With PBEsol, we obtain for the (10-10) trigonal Rb2PuCl6 surface (P-3m1, #164) (12.5 Å film) an electron affinity of 4.84 eV.
Calculations on the (001) orthorhombic LiO surface (Pnma, #62) (15.4 Å film) with rVV10 yield an electron affinity of 2.26 eV.
With HSE12, we obtain for a thin film exposing the (11-20) face of Li2TlAsI6 (about 11 Å thick (on the ordered crystal's own axes), with Cl for the outermost I) (remark: doubtful: a label or description may not fit the structure that was computed) an electron affinity of 4.02 eV.
With N12, we obtain for the (010) surface of CsRbPb2Bi2 (Imm2) (7.0 Å film) an electron affinity of 2.32 eV.
Calculations on a neutral vacancy on the Te sublattice (V_Te) (site 2 of 2) in a sheet of SiTe2 (24-atom cell) with HSE12 yield an electron affinity of 3.32 eV.
With HSE06, we obtain for the (100) orthorhombic Cu2GeS2Te surface (Imm2, #44) (3.9 Å film) an electron affinity of 4.04 eV.
With r²SCAN, we obtain for the (11-20) wurtzite AlP surface (3.9 Å film) an electron affinity of 3.63 eV.
Calculations on the (100) orthorhombic Ag3AsS4 surface (Pmn21, #31) (7.7 Å film) with LDA yield an electron affinity of 4.60 eV.
Calculations on the (010) surface of PbS (P21/m) (6.0 Å film) with EV93 yield an electron affinity of 3.58 eV. Measurements on PbS (Fm-3m) find an electron affinity of 4.6 eV (300 K).
With optB86b-vdW, we obtain for the (10-11) A-type Y2O3 surface (22.1 Å film) an electron affinity of 1.91 eV. When Y2O3 (Ia-3) is measured, the electron affinity is 1.84 eV.
Calculations on a thin film exposing the (11-20) face of MgLa2HfO6 (about 11 Å thick, with Se for the outermost O) with r²SCAN yield an electron affinity of 4.02 eV.
With rev-vdW-DF2, we obtain for an ultrathin sheet of rhombohedral BiSbTe3 (R3m, #160) (1 layer) an electron affinity of 4.57 eV.
Calculations on the (110) orthorhombic Sr2PtH6 surface (Cmce, #64) (5.1 Å film) with N12-SX yield an electron affinity of 1.42 eV.
Calculations on the (101) surface of Cd2GeSe4 (I-42m) (10.5 Å film) with PBEsol yield an electron affinity of 4.21 eV.
Calculations on the (11-20) rhombohedral ordered Hg0.5Zn0.5S0.5Se0.5 surface (R3m, #160) (4.0 Å film) with r²SCAN yield an electron affinity of 3.87 eV.
Calculations on the (100) surface of Rb2MgCl2Br2 (I4/mmm) (12.5 Å film) with SCAN yield an electron affinity of 1.56 eV.
Calculations on the (11-20) rhombohedral AgInSeTe surface (R3m, #160) (4.4 Å film) with HSE06 yield an electron affinity of 3.67 eV.
Calculations on the (110) tetragonal In2SbBi surface (I-42d, #122) (9.4 Å film) with LDA yield an electron affinity of 3.88 eV.
With HSE06, we obtain for Ga substituting for Ge (Ga_Ge) in a sheet of Ge2PtSe2Te2 (1 in 10) (remark: doubtful) an electron affinity of 5.60 eV.
Calculations on the (11-20) trigonal Pb2SnSTe2 surface (P3m1, #156) (6.6 Å film) with HISS yield an electron affinity of 3.90 eV.
Calculations on the (11-20) surface of LiLuSTe (P3m1) (6.1 Å film) with AM05 yield an electron affinity of 2.99 eV.
Calculations on the (10-10) trigonal BaMg2FeH8 surface (P-3m1, #164) (7.8 Å film) with PBEsol yield an electron affinity of 2.40 eV.
With HSE06, we obtain for an ultrathin sheet of ZnMoF6 an electron affinity of 5.51 eV.
Calculations on the (110) cubic MgS2 surface (Pa-3, #205) (8.6 Å film) with r²SCAN yield an electron affinity of 3.28 eV.
With PBEsol, we obtain for the (110) monoclinic Ba2Ta2O7 surface (C2/m, #12) (6.2 Å film) an electron affinity of 2.16 eV.
With LDA, we obtain for the (110) surface of Cs2KIrH6 (Fm-3m) (9.3 Å film) an electron affinity of 2.06 eV.
Calculations on the (001) surface of GaAlCl4 (P21/c) (14.1 Å film) with LDA yield an electron affinity of 3.10 eV.
Calculations on an ultrathin sheet of hexagonal SnAt2 (P63mc, #186) (2 layers) with r²SCAN yield an electron affinity of 3.80 eV.
With HSE06, we obtain for a (110) film of RbK4F5 (about 11 Å thick ({321} on the underlying cubic axes), with Tl for the outermost K) an electron affinity of 1.08 eV.
Calculations on the (110) monoclinic Nb2RuTe4 surface (C2/m, #12) (10.6 Å film) with HISS (remark: doubtful) yield an electron affinity of 4.51 eV.
Calculations on the (010) monoclinic Sn2BiSbSe5 surface (Cm, #8) (11.7 Å film) with r²SCAN yield an electron affinity of 3.74 eV.
With rev-vdW-DF2, we obtain for a sheet of W2MoS6 (Cm) (1 layer) an electron affinity of 4.24 eV.